Calculated properties

With HSE06 (relaxed in HSE06), we obtain for interstitial H in amorphous InGaZnO4 (cooling rate of 270 × 10¹² K/s) (168-atom sample no. 4, Fermi level at the conduction band minimum, against ½H2) (remark: a learned potential made the glass; not checked against measurements) a formation energy at the most stable site (charge +1) of -1.19 eV and a formation energy at the most stable site (charge -1, counting only the hydride at -1) of 0.24 eV.

With PBE0-D3(BJ)/SMD//B3LYP-D4, we obtain for the aqueous cleavage of the Sn-O bond of Sn(OH)3-OSi(OH)3 (a cluster model of a silicate of Sn) by water (3 further explicit waters, in pure water, hydrolysis) (remark: this method missed its lab check; the change with temperature is unreliable; rough, as its top isn't a saddle; the metal has fewer neighbors than in many solids, so may react far more easily than its film; the metal may hold too few waters; ωB97M-V's barriers on metals are below measured ones; forms with a further bridge, which can be much lower, were left out) a log10 of the Eyring rate per bond in s⁻¹ (80 °C, in pure water) of 7.1 and a log10 of the Eyring rate per bond in s⁻¹ (160 °C, in pure water) of 8.0.

Calculations on regular O atom near the a-HfO2/a-InGaZn4O7 interface (3.1 Å into the amorphous HfO2 from interface 2, total charge +1, reaction: O-H → H on another O, sought towards the channel's middle) with HSE06 + transition-state theory with a kT/h prefactor (remark: one path at one site in one model; the products have a lower arrangement; not checked against measurements) yield a log10 of the zero-point-corrected reverse rate per second (at 125 °C) of 11.0 and a log10 of the zero-point-corrected reverse rate per second (at 400 °C) of 12.0.

Calculations on the recoil ejection of O from the surface of bare α-MoO3(010) (kick along the outward normal to the O atom, which has 1 O-Mo bond to the surface and is outermost, 1.29 nm² cell at 0 K, one trajectory after a recoil of 7.439 eV) with r2SCAN molecular dynamics yield a greatest force pulling the O back of 7.80 eV/Å, a rise of the O at the greatest force of 0.44 Å, an angle of its flight from the normal (as the O comes clear) of 7 degrees, a kinetic energy of its lateral motion (as the O comes clear) of 0.01 eV, a kinetic energy of the slab (as the O comes clear) of 0.42 eV and a largest displacement in the slab (as the O comes clear) of 0.61 Å.

Calculations on outward diffusion of N at the ferromagnetic Co(0001) surface (2.1 N atoms/nm², from its most stable site up to 2.15 Å deep to that on the surface) with RPBE + harmonic transition-state theory on rescaled rev-vdW-DF2 geometries and vibrations yield a log10 of the rate constant in s⁻¹ (200 °C) of 8.8, a log10 of the rate constant in s⁻¹ (300 °C) of 9.5 and a log10 of the rate constant in s⁻¹ (400 °C) of 10.1.

With HSE06 ΔSCF on r2SCAN+rVV10 geometries, we obtain for an O atom (in C3H7O2; bonded to H and C) of reacted EtCOOH (turned into C3H7O2 (with H from the slab, on Si)) on Si0.5Ge0.5(100)-(2×1), with one H on each dimer atom (coverage 0.82 per nm²) (remark: not checked against measurements; one random arrangement of the alloy; other products may be lower) a core-level O 1s binding-energy shift (relative to O bonded to H and C in gaseous EtCOOH) of -2.45 eV.

Calculations on an O atom (bonded to 1 In and 2 Ga; 2.88 Å from the defect) at an O vacancy holding two H (charge 0; as two H on metals; the missing O was bonded to 1 In and 2 Ga; nearest metals Ga at 2.1 Å, Ga at 2.4 Å, In at 2.5 Å, Ga at 2.9 Å and Ga at 3.3 Å) in a-InGaZnO (In:Ga:Zn = 1:4:1) with HSE06 on r2SCAN geometries (remark: such values missed their lab check; a learned potential made the glass) yield a quadrupole coupling C_Q of ¹⁷O of 4.30 MHz.

With PBEsol on HSE06 geometries, we obtain for the Si_{N} defect in hexagonal GaN (charge 0, spin 1/2, about C1 symmetry, nucleus: Ga with 3 N at 1.93 to 1.96 Å and 1 Si at 2.23 Å, 2.23 Å from the atom with the most spin) a quadrupole coupling eQVzz/h of ⁶⁹Ga of 12.3 MHz and a net spin on the atom (in its Voronoi cell) of 0.037 electrons.